Crystal & Space group & Case & Theory & Remark & Result \\
\hline
m-zirconia & - & Si replacing Zr adjacent to Ca replacing Zr, charge -1, spin 1/2, about C1 symmetry, nucleus: O with 1 O at 2.13 Å and 3 Zr at 2.18 to 2.26 Å, with the most spin & PBEsol on HSE06 geometries & this charge is never the stable one & a_iso(¹⁷O) -49.0 MHz; anisotropic ¹⁷O hyperfine coupling constant b (A∥ = a + 2b) -85.2 MHz; electric quadrupole interaction constant eQV_zz/h of O-17 -8.49 MHz; site spin magnetisation (Voronoi-cell integration) 0.555 electrons \\
α-Al2O3 & R-3c & C on Al's site next to F on O's site, charge +1, spin 1/2, about C1 symmetry, nucleus: O with 1 C at 1.39 Å and 3 Al at 1.97 to 2.16 Å, 1.39 Å from the atom with the most spin & PBEsol on HSE06 geometries & - & a_iso(¹⁷O) -11.3 MHz; anisotropic ¹⁷O hyperfine coupling constant b (A∥ = a + 2b) -13.8 MHz; electric quadrupole interaction constant eQV_zz/h of O-17 -8.57 MHz; site spin magnetisation (Voronoi-cell integration) 0.076 electrons \\
β-Ga2O3 & C2/m & S on O's site next to S on O's site, charge +1, spin 1/2, on the O site with 3 Ga at a mean 1.91 Å and the O site with 3 Ga at a mean 1.91 Å, about Ci symmetry, nucleus: O with 3 Ga at 1.84 to 1.95 Å, 3.14 Å from the atom with the most spin, mean of 2 alike & HSE06 & this charge is never the stable one & a_iso(¹⁷O) -7.12 MHz; anisotropic ¹⁷O hyperfine coupling constant b (A∥ = a + 2b) -2.36 MHz; electric quadrupole interaction constant eQV_zz/h of O-17 5.36 MHz; asymmetry parameter η 0.58; site spin magnetisation (Voronoi-cell integration) 0.014 electrons; atomic s spin population ρ_s (PAW sphere) 0.001 electrons \\
ordered Hf0.5Zr0.5O2 & Pc & Mg replacing Hf adjacent to F replacing O, polar orthorhombic phase, Hf and Zr in alternate (001) planes, charge 0, spin 1/2, on the O site with 1 Hf and 2 Zr at a mean 2.11 Å, about C1 symmetry, nucleus: O with 2 Hf at 2.02 to 2.21 Å and 1 Zr at 2.17 Å, 2.6 Å from the atom with the most spin & r2SCAN on HSE06 geometries & this charge is never the stable one; in a test radical the isotropic part was over 25% off the all-electron value & a_iso(¹⁷O) -17.9 MHz; anisotropic ¹⁷O hyperfine coupling constant b (A∥ = a + 2b) -15.3 MHz \\
baddeleyite-type hafnium oxide & - & Y replacing Hf adjacent to Ta replacing Hf, charge -1, spin 1/2, about C1 symmetry, nucleus: O with 3 Hf at 2.11 to 2.28 Å and 1 Ta at 2.21 Å, 2.21 Å from the atom with the most spin & DD-PBE0 on HSE06 geometries & - & a_iso(¹⁷O) 0.32 MHz; anisotropic ¹⁷O hyperfine coupling constant b (A∥ = a + 2b) -3.93 MHz; site spin magnetisation (Voronoi-cell integration) 0.040 electrons \\
magnesium oxide (MgO) & - & Zr replacing Mg, charge 0, spin 1, about D4h symmetry, nucleus: O with 5 Mg at 2.02 to 2.14 Å and 1 Zr at 2.21 Å, 2.21 Å from the atom with the most spin, mean of 4 alike & HSE06 & - & a_iso(¹⁷O) 0.43 MHz; anisotropic ¹⁷O hyperfine coupling constant b (A∥ = a + 2b) -3.39 MHz; electric quadrupole interaction constant eQV_zz/h of O-17 -1.07 MHz; asymmetry parameter η 0.16; site spin magnetisation (Voronoi-cell integration) 0.065 electrons; p-orbital spin population in the atom's PAW sphere 0.015 electrons \\
alpha-quartz silica & P3_221 & Sn replacing Si adjacent to S replacing O, charge +3, spin 1/2, about C1 symmetry, nucleus: O with 1 S at 1.55 Å and 1 Si at 1.74 Å, 1.55 Å from the atom with the most spin & HSE06 & - & a_iso(¹⁷O) -20.1 MHz; anisotropic ¹⁷O hyperfine coupling constant b (A∥ = a + 2b) -26.8 MHz; electric quadrupole interaction constant eQV_zz/h of O-17 -8.50 MHz; asymmetry parameter η 0.23; site spin magnetisation (Voronoi-cell integration) 0.145 electrons; atomic s spin population ρ_s (PAW sphere) 0.003 electrons \\
C-type yttrium oxide & - & vacant O site adjacent to Al replacing Y, charge +1, spin 1/2, on the Y site with 6 O at a mean 2.28 Å, about C1 symmetry, nucleus: O with 4 Y at 2.21 to 2.35 Å, 2.21 Å from the atom with the most spin & DD-PBE0 on HSE06 geometries & - & a_iso(¹⁷O) -18.8 MHz; anisotropic ¹⁷O hyperfine coupling constant b (A∥ = a + 2b) -4.33 MHz; site spin magnetisation (Voronoi-cell integration) 0.068 electrons \\
rutile TiO2 & P42/mnm & Mn on Ti's site, charge +1, spin 2, about C1 symmetry, nucleus: O with 3 Ti at 1.94 to 1.99 Å, 4.13 Å from the atom with the most spin, mean of 4 alike & r2SCAN on HSE06 geometries & a lower, rearranged state exists; in a test radical the isotropic part was over 25% off the all-electron value & a_iso(¹⁷O) -1.43 MHz; anisotropic ¹⁷O hyperfine coupling constant b (A∥ = a + 2b) -1.37 MHz \\
rutile tin dioxide & - & Ru replacing Sn, charge +1, spin 3/2, about D2h symmetry, nucleus: O with 3 Sn at 2.05 to 2.07 Å, 3.62 Å from the atom with the most spin, mean of 4 alike & r2SCAN on HSE06 geometries & in a test radical the isotropic part was over 25% off the all-electron value & a_iso(¹⁷O) -0.20 MHz; anisotropic ¹⁷O hyperfine coupling constant b (A∥ = a + 2b) -0.24 MHz \\
hexagonal lanthanum oxide & - & Sb replacing La, charge -1, spin 1/2, about Cs symmetry, nucleus: O with 1 Sb at 2.04 Å and 3 La at 2.44 to 2.46 Å, 2.04 Å from the atom with the most spin & PBEsol on HSE06 geometries & this charge is never the stable one & a_iso(¹⁷O) -5.55 MHz; anisotropic ¹⁷O hyperfine coupling constant b (A∥ = a + 2b) -6.73 MHz; electric quadrupole interaction constant eQV_zz/h of O-17 -3.97 MHz; site spin magnetisation (Voronoi-cell integration) 0.053 electrons \\